Computed values

PBEsol gives InAuAgSn in P3m1, trigonal (on the lattice of InAuPdSn) a phonon-limited basal-plane resistivity at 300 K of 9.716 micro-ohm cm, a c-axis electron-phonon resistivity at 300 K of 14.69 micro-ohm cm, a total EPC strength λ of 0.455 and an electronic MFP λe (T = 300 K) of 10.72 nm. PET-OMAD-S (machine-learned potential) gives ZrScRu₂ in P4/mmm, tetragonal a bulk modulus of 163 GPa. PBEsol gives wurtzite InN in P6₃mc, hexagonal (+3% biaxial strain in the (0001) plane) an out-of-plane strain ε⊥ for the (0001) orientation of -2.502 %. As measured, unstrained SiC (cubic, F-43m) has a smallest direct gap of 6.0 eV (300 K). PBEsol predicts that zinc-blende SiC (-1% uniaxial strain along [110]) has a calculated smallest valence-to-conduction band gap at the same k-point of 4.350 eV.